crystal	space group	system	theory	remark	result
C40 tantalum digermanide(0001) surface	-	-	DFT (r2SCAN)	on (0001), with the saddle 0.31 eV below the gas	ΔE‡_diss from H2(g) (r²SCAN) 0 eV
hexagonal Ru3Rh(10-10) surface	P63/mmc	-	DFT (r2SCAN)	-	surface energy 2.94 J m⁻²
chalcopyrite magnesium germanium diarsenide	-	-	r2SCAN+rVV10	-	elongation of the equilibrium crystal habit 1; equilibrium crystal shape (ECS) flatness 1.03; Wulff area fraction of the main facet family 44 %; area-weighted mean surface energy from the Wulff construction 0.817 J m⁻²; formation energy of a 5 nm nanoparticle -0.187 eV/atom; sphericity (Wulff construction) 0.94
orthorhombic Bi16Mg7InO48	Fmmm	-	r2SCANh	-	volume 12.7 Å3/atom
monoclinic Ba7MgSn12O32	Cm	-	r2SCANh	-	calculated band gap including spin-orbit coupling 3.44 eV; density 5.81 g/cm³; energy relative to competing phases 74 meV per atom
cubic ReSbO6	Fm-3m	-	DFT (r2SCAN)	-	density 6.16 g/cm³; atomisation energy per atom 4.85 eV/atom
cubic Mg3NiO4(100) surface	Pm-3m	-	HSE06, as a correction to r2SCAN+U+rVV10	from the mean of two faces 0.4 eV apart	ionization energy I from DFT-HSE06 5.78 eV; HSE06 electron affinity of the most stable surface 0.69 eV
orthorhombic Fe2Co5Ge	Pbam	-	DFT (r2SCAN)	-	formation energy E_f of the most favorable swap defect between two different elements -0.05 eV
hexagonal Ti2Si	P63/mmc	-	DFT (r2SCAN)	-	calculated E_g 0.00 eV
wolframite-type ScTaO4	P2/c	(010) surface	band alignment (HSE06, as a correction to r2SCAN)	-	HSE06 conduction band offset relative to cubic SiC 2.05 eV; HSE06 hole injection barrier from cubic SiC 1.54 eV; HSE06 limiting barrier height for carriers from cubic SiC at the most stable facet 1.54 eV
WNi3	Pmmn	-	DFT (r2SCAN)	-	density 12.91 g/cm³; energy relative to competing phases -10 meV per atom; atomisation energy per atom 5.55 eV/atom; total density of states (TDOS) at E_F 0.63 per eV per atom
KRh2B2	I4/mmm	-	DFT (r2SCAN)	-	volume 17.9 Å3/atom
tetragonal Sr2H2Te(103) surface	I4/mmm	-	DFT (r2SCAN)	-	valence band maximum below the vacuum level 3.75 eV
cubic YbNb15	Pm-3m	treated as non-magnetic	DFT (r2SCAN)	-	density 8.81 g/cm³; atomisation energy per atom 6.05 eV/atom; total density of states (TDOS) at E_F 1.521 per eV per atom
zircon-type YAsO4	I41/amd	-	hybrid DFT (HSE06)	-	calculated direct band gap 6.10 eV
trigonal YCu2P2	P-3m1	-	DFT (r2SCAN)	-	volume 16.8 Å3/atom
triclinic Ca12PdV7O32	P1	-	DFT (r2SCAN)	-	E_f -2.89 eV/atom
orthorhombic SrPd5Sn3(001) surface	Cmcm	-	RPBE	-	work function φ 3.23 eV
Sr16Al24O48Se3Cl	F-43m	-	DFT (r2SCAN)	-	volume 17.6 Å3/atom
L12 Mn3Ge	Pm-3m	(111) surface	RPBE	relaxed again into space group P4mm	RPBE adsorption energy of N -1.00 eV
Cs3As2Br9	P-3m1	neutral Br vacancy, Br-rich	r2SCANh	-	energy of formation 1.79 eV
cubic Sr4SiAs4(211) surface	P-43n	-	r2SCAN+rVV10	may be polar	surface energy 1.06 J m⁻²
hexagonal Mn5Ge3	P63/mcm	-	r2SCAN+rVV10	-	shear modulus of elasticity 64 GPa; elastic modulus (E) 163 GPa
Nb5S8	P63/mmc	-	DFT (r2SCAN)	-	density 4.89 g/cm³; energy relative to competing phases -7 meV per atom; atomisation energy per atom 5.62 eV/atom; total density of states (TDOS) at E_F 0.32 per eV per atom